HSE06+D3(BJ) run on CuN3C3H4Cl (P-1), neutral C interstitial, 24-atom cell finished: theoretical gap between filled and empty levels = 1.857 eV, net spin moment of the cell = 2 μB
SCAN+rVV10 run on monoclinic ordered In₀.₅Ga₀.₅P₀.₅Sb₀.₅ (No. 8) finished: theoretical gap between filled and empty levels = 0.085 eV